Calculations on the (001) face of rock-salt ScN (d_slab = 6.8 Å) with r2SCAN+D3(BJ) yield a surface energy σ of 1.70 J/m². With GGA-PBE, we obtain for the (101̄0) face of rhombohedral FeNi [R3̄m] (d_slab = 4.3 Å) (remark: doubtful: it includes the strain energy of another functional's geometry) a surface energy σ of 2.61 J/m². Calculations on the (112̄0) face of rhombohedral RuZrN₂ [R3̄m] (d_slab = 8.2 Å) with MACE-MPA-0 (machine-learned potential) yield a surface energy σ of 1.46 J/m². With revPBE, we obtain for the (100) face of orthorhombic IrSbTe [Pca2₁] (d_slab = 12.8 Å) (remark: doubtful: it includes the strain energy of another functional's geometry) a surface energy σ of 0.91 J/m².